Calculations on the (100) surface of LaIr2SnSb in P4/nmm (8.8 Å film) with GGA-PBEsol yield a surface energy of 1.1 J/m².
Calculations on a freestanding sheet of SnGeS₂Se₂ in Cm (1 ML) with PBEsol+D3(BJ) (remark: doubtful) yield a conduction-band effective mass of 0.35 m₀.
With r²SCAN, we obtain for WIr3 in Pmmn an a of 4.365 angstrom, a unit cell dimension b of 5.522 angstrom, a cell length c of 4.807 angstrom, a density of 21.80 g/cc, an avg. NN distance r_NN of 2.692 angstrom and a shortest interatomic distance d_min of 2.685 angstrom.
With WC, we obtain for a Ge atom occupying a P lattice site (Ge(P)) (site 1 of 3) in Al₂Ga₆N₅P₃ in Pm (1-in-6 replacement) a calculated E_LUMO − E_HOMO of 0.000 eV.